First-principles data

1. CoGe₃Ni₃Zr₂ (Amm2): optB88-vdW calculated band gap 0.0 eV